rev-vdW-DF2 run on adsorbed cyclo-C(CC)CCC(CH2)CHCH on the (10-15) surface of ruthenium finished: shortest adsorbate-to-substrate C–Ru bond distance = 2.01 Å, d_max(C-C) within the adsorbate = 1.48 Å